Simulation summary

formula; theory; remark; reaction energy (each species adsorbed separately) [eV]
Rh(100): cyclo[CH₂CH₂CHCHCH₂CHCHCH]* → cyclo[CH₂CHCHCH₂CHCHCHCH]* + H*; RPBE//rev-vdW-DF2; not checked against measurements; -0.40